First-principles data

We ran HSE06 on r2SCAN geometries on Ge on Si's site at the Si core of the Lomer edge dislocation in SiC (F-43m) (Burgers vector 1/2⟨110⟩, line along ⟨110⟩, glide plane (001), core structure: 5/7 ring, one defect per 12.3 Å of line) (remark: the same calculation in r2SCAN missed its lab check in Si; the crystal between the cell's cores is strongly sheared) and found that its binding energy to the dislocation in charge state 0 (positive = attractive) is 0.44 eV. We ran DFT (r2SCAN) on interstitial gallium atom at a 90° Shockley partial dislocation in elemental silicon (Fd-3m) (Burgers vector 1/6⟨112⟩, line along ⟨110⟩, glide plane (111), core structure: glide set, with the double-period reconstruction, one defect per 15.4 Å of line) (remark: this method missed its lab check) and found that its E_b to the dislocation (E_b > 0 attractive), E_F − E_VBM = 0.07 eV is 1.21 eV and its E_b to the dislocation (E_b > 0 attractive), E_F − E_VBM = 0.59 eV is 1.21 eV.